DFT results

diamond-cubic Ge (space group Fd-3m), Er on Ge's site, charge +1, Er relaxed off the site, no free-carrier scattering, 1e20 defects/cm³; r²SCAN + T-matrix and Boltzmann transport (remark: this method missed its lab check on dopants that give free carriers; rough, as its electronic state depends on the k-points; sensitive to a small gap between the defect's levels; its structure depends on the supercell's size); lattice thermal conductivity at 300 K (with only the defect's mass change): 43.6 W/(m K); lattice thermal conductivity at 300 K (with only the defect's force-constant change): 26.3 W/(m K)
cubic GaP, substitutional Cl on the P site (Cl_P), neutral, Cl relaxed off-center, defect concentration 1 × 10²⁰ cm⁻³; HSE06 (partly with r²SCAN force constants) + T-matrix and Boltzmann transport (remark: the same calculation in r2SCAN missed its lab check; rough, as an atom is too loosely held to be harmonic); lattice thermal conductivity at 300 K (with only the defect's mass change): 113 W/(m K); lattice thermal conductivity at 300 K (with only the defect's force-constant change): 23.8 W/(m K)